Simulation summary

compound	symmetry	system	theory	remark	result
ScPd2Sb	Fm-3m	-	HSE06 hybrid DFT	-	enthalpy of formation -1.07 eV atom⁻¹
CaPtO3 (calcium platinum oxide)	P63/mmc, No. 194	-	DFT (PBEsol)	-	conduction-band effective mass 0.84 m_e
HfV2WO10 (hafnium vanadium tungsten oxide)	P4, No. 75	pressurized to 10 GPa	mBJ	-	calculated lowest direct band-gap energy E_dir 1.773 eV
Fe2Pb3Rh8SnZn2	I4/mmm, No. 139	-1.6% uniaxial strain parallel to [001]	HSE06 hybrid DFT	doubtful: the cells may be in different spin or electronic states, so their differences needn't come from the stated change	magnetization M 0.50 μB per atom